a search for hops corrected in HSE06 (with a learned potential, which alone relaxed some or all structures) run on manganese metatitanate (MnTiO3) (R3c), ion: O, by: vacancy, directions: 1 finished: activation energy for oxygen migration by the vacancy mechanism along the most favourable path, calculated with HSE06 = 0.65 eV